Calculated properties

Compound	Space group	System	Method	Remark	Result
the reaction H2O* + F* → HF* + OH* on Si-terminated tetragonal WSi2(112)	-	-	r2SCAN+rVV10//rev-vdW-DF2	the same calculation in rev-vdW-DF2 missed its lab check; the surface itself rearranges	energy barrier measured from the isolated adsorbed reactants 0.70 eV
pristine Ir(111)	-	reaction H2 → H* + H*, 1.02 nm² cell, gas at 10 Pa	transition-state theory on rev-vdW-DF2//r2SCAN+rVV10	r2SCAN+rVV10 missed its lab check on barriers; no saddle was found	log10 of the reactive uptake coefficient at 250 °C 0.0
CaCu5-type YCu5	-	(11-20) top surface, current along [0001], single crystal with fully diffuse surfaces	r2SCAN + a Boltzmann size-effect model	not checked against measurements; its bulk resistivity comes from a calculation that missed its lab check	square-wire resistivity at 295 K and 5 nm linewidth 13.6 μΩ cm; square-wire resistivity at 295 K and 10 nm linewidth 9.40 μΩ cm; square-wire resistivity at 295 K and 20 nm linewidth 7.31 μΩ cm
otherwise H-terminated Si(110)	-	reaction Ge2H5* → GeH* + GeH4(g) (elimination from an adsorbed fragment; the group's GeH3 leaves with one of its own H atoms) at two bonded surface atoms (Si-Ge2H5 and Si-H), 1.25 nm² cell	r2SCAN+rVV10	not checked against measurements	activation barrier 1.55 eV; ΔE‡_rev (adsorbed products) 0.16 eV; overall reaction barrier, maximum energy rise from any state to a subsequent state, including product desorption 1.69 eV
amorphous Al2O3 on amorphous In3GaZn2O8	-	O atom (bonded to 2 Al at 1.75 to 1.77 Å and 1 Ga at 2.17 Å; 4.9 Å from the defect's centre; 1.8 Å into the amorphous Al2O3 from the interface) at an O vacancy (charge 0; 2.8 Å into the amorphous In3GaZn2O8 from the interface) in a stack	r2SCAN ΔSCF on HSE06 geometries	atoms' shifts narrowly missed their lab check; one small model of the interface; includes a wider rearrangement of the stack; includes this model's interface dipole	ΔBE(O 1s) vs. the interior mean of defect-free amorphous In3GaZn2O8 0.86 eV
low-density a-InGaZnO4 (ρ = 4.75 g/cm³)	-	O atom (bonded to 1 In, 1 Ga and 2 Zn at 1.87 to 2.23 Å), defect-free, quenched sample 1	HSE06 on r2SCAN geometries	such values missed their lab check; a learned potential made the glass	electric quadrupole coupling constant C_Q of the O-17 nucleus 3.39 MHz
Mo	Im-3m	adsorbed atomic N on the (110) surface, unreconstructed, with the step along [1-11], on the vicinal (5 4 -1) surface with terraces 11.5 Å wide, one N per 8.1 Å of step, with N at the step, bonded to 1 Mo of the step's edge and 2 Mo of the terrace	PBEsol	-	vertical position with respect to the bulk-terminated step edge (positive upward) 1.03 Å; lateral distance from the unrelaxed step edge (positive towards the lower terrace) -1.64 Å; minimum N-Mo distance 1.94 Å
H-terminated Ge(001)-(2×1) with one monolayer of Si on top, bare only at the reaction site	-	reaction Cl* + H* → HCl(g) (recombinative desorption; both atoms leave one Si atom) with both atoms from the first of two neighbouring top atoms that aren't dimerised (SiH-Cl and SiH-H), 2.56 nm² cell	HSE06-D3(BJ)//r2SCAN+rVV10	not checked against measurements	reaction energy to the separated products 2.52 eV; reaction energy to the adsorbed products, before desorption 2.22 eV; product desorption energy 0.30 eV
Hf1 Si1(101)	Pnma	outer planes as cut: Si/HfSi/Hf/Hf at depths of 0.0/0.4/1.5/1.9 Å, axes: 6.9 × 3.8 × 5.2 Å	optB88-vdW//rev-vdW-DF2	not checked against measurements	surface energy γ 2.2 J/m^2
α-cristobalite SiO2(101) with 4.9 single silanols per nm²	-	surface Si atom (bonded to 3 O, and to O of the adsorbate; 1.4 Å below the adsorbate-free surface's top heavy atom) beside reacted atomic O (turned into HO2 (with OH from the slab, on Si)), coverage 0.61 per nm²	r2SCAN on r2SCAN+rVV10 geometries	other products may be lower	ground-state Bader charge of Si 3.22 e; final-state partial charge on Si from Bader analysis, including the charge of the core hole 3.47 e
reaction [Cu(H2O)4]⁺ + C2O4²⁻ ⇌ [Cu(C2O4)(H2O)]⁻ + 3 H2O in aqueous solution	-	ligand, in any protonation state: oxalate	PBE0-D3(BJ)/SMD//B3LYP-D4 with 12 explicit outer waters	the same calculation in ωB97M-V/SMD missed its lab check; the method's mean absolute error on like measurements is 2.2 log units	base-10 logarithm of the binding constant K at 25 °C 3.9
the gas-phase reaction SiCl3(CH2CH2CH3) + cyclo[CH2SiH2CH2SiH2] → SiCl2(CH2CH2CH3)(CH2SiH2CH2SiH2Cl)	-	second reactant: a molecular model of a carbosilane ring of two Si; surface modeled: a low-k organosilicate	PBE0-D3(BJ)//ωB97X-D3(BJ)	not checked against measurements	activation enthalpy at 298 K relative to the separated reactants on the singlet surface 164.7 kJ mol⁻¹
hydrogen interstitial (H_i) in a-In-Ga-Zn-O with In:Ga:Zn = 1:2:1	-	charge -1, as a hydroxyl whose O is bonded to In at 2.15 Å, In at 2.36 Å, In at 2.47 Å, with the next O 2.21 Å from H	r²SCAN	a learned potential made the glass; this method's wavenumbers just missed their lab check	harmonic ν(O-H) 3627 cm^-1; length of the O–H bond 0.972 Å; Bader charge of H 0.60 e
B1 Ir3 Sc1	Pm-3m	r2SCAN structure	LAK + Boltzmann transport with a constant mean free path	the same calculation in r2SCAN missed its lab check	single-band carrier concentration at 295 K from the absolute value of the mean RH 18.9 ×10²² cm⁻³; carrier Hall mobility normalised to a mean free path of 1 nm at 295 K 0.232 cm2/V·s
SnS-type monolayer SnS	-	at +2% biaxial strain, relaxed from a polar start	PBEsol with spin-orbit coupling	not checked against measurements	calculated bandgap energy 1.3 eV
gas-phase dissociation ZnMe(CH2Ph)⁺ → Zn(CH2Ph) + CH3⁺	-	-	ωB97M-V//ωB97X-D3(BJ)	not checked against measurements	dissociation energy (T = 0 K) 5.24 eV
bixbyite In2O3	-	B interstitial defect, with the pure elements as reservoirs	rev-vdW-DF2 with HSE06 band edges	a lower state may be missing; an unsure finite-size correction; not checked against measurements	formation energy (EF = Eg/2) -4.09 eV; preferred defect charge q with the electron chemical potential at mid-gap 3 e
transition state of the gas-phase silylation RhCp(CO)2 + SiH4 → Rh(SiH3)(CO)2 + CpH	-	singlet path, step 1 of 2	ωB97X-D3(BJ)	-	hydrogen–carbon distance for the bond that the reaction forms 2.67 Å; Mayer bond order (MBO) of the H–C bond created during the reaction 0.00
hydroxylated monoclinic ZrO2(-111), with 4.5 bridging OH per nm²	-	reaction O-H* + Zr(NMe2)4 → O-Zr(NMe2)3* + HNMe2 (Zr(NMe2)4 = tetrakis(dimethylamido)zirconium) at a full inhibitor layer of bis(dimethylamino)dimethylsilane (bound by SiMe2(NMe2)2 + H* → SiC4H12N* + C2H7N; 2.3 per nm²), 1.33 nm² cell, gas at 10 Pa	transition-state theory on ωB97M-V//r2SCAN+rVV10	not checked against measurements; from a constrained structure, not a true saddle; the final products' energy is unknown; the reference layer relaxed to a lower form; with estimated vibrations	log₁₀ of the net reaction rate per surface site (s⁻¹) at 150 °C, side reactions ignored -62.2; log₁₀ of the net reaction rate per surface site (s⁻¹) at 250 °C, side reactions ignored -51.9; log₁₀ of the net reaction rate per surface site (s⁻¹) at 350 °C, side reactions ignored -44.9
atomic H adsorbed on Ru(0001) precovered with 1.3 chd per nm²	-	1.59 nm² cell, chd: 1,3-cyclohexadiene	optB88-vdW//rev-vdW-DF2	the same calculation in rev-vdW-DF2 missed its lab check on clean surfaces; the search may have missed a lower arrangement of the layer; the clean surface's cell may differ in width	coverage-induced change in adsorption energy from the clean surface (positive if weaker) 0.03 eV
clean InAs(110)	-	reaction Al(CH3)3(g) → Al(CH3)2* + CH3* (dissociative adsorption; Al(CH3)2 goes to the As atom and CH3 to the In atom) at two bonded surface atoms (bare In and bare As), 1.57 nm² cell	HSE06-D3(BJ)//r2SCAN+rVV10	r2SCAN+rVV10 missed its lab check on barriers	Ea (relative to the adsorbed state) 0.53 eV; transition state energy with respect to the isolated reactants -0.87 eV; barrier for the reverse reaction 0.41 eV
AlH(CH3)Br* ⟶ Al(CH3)Br* + H* at the Al-terminated (110) facet of γ-phase TiAl	-	-	rev-vdW-DF2	this method missed its lab check	Ea from the adsorbed reactant 0.02 eV; ETS − E(gas-phase reactant) -1.80 eV
surface-bound Mo(OH) on silicon-terminated Mo3Si(110)	-	-	RPBE//rev-vdW-DF2	the same calculation in rev-vdW-DF2 missed its lab check	ΔEf (vs. Mo(s), H2O(g), H2(g)) -0.03 eV
biaxially strained (−3.0%) clean Si(001)-(2×1)	-	reaction As (adatom) + Si (top layer) → As (top layer) + Si (adatom) (an adatom's exchange into the top layer), 2.22 nm² cell	transition-state theory on HSE06-D3(BJ)//r2SCAN+rVV10	not checked against measurements; a bare dimer is flat rather than buckled in some state	log10 of the rate constant in s⁻¹ at 400 °C 4.5; log10 of the rate constant in s⁻¹ at 600 °C 6.4; log10 of the rate constant in s⁻¹ at 800 °C 7.6; log10 of the rate constant in s⁻¹ at 1000 °C 8.4